Calculated properties

TASK gives an O vacancy near the interface of SiO2 on the polar faces of Al0.25Ga0.75N (a-SiO2, 1.0 Å from interface 1 on metal-polar Al0.25Ga0.75N(0001), 1 Al + 1 Si nearest neighbours) (remark: one site in one model; a metastable level in HSE06; the same calculation in HSE06 missed its lab check) a trap energy E_T − E_V for the +1/0 transition, with respect to the Al0.25Ga0.75N valence band of 1.54 eV.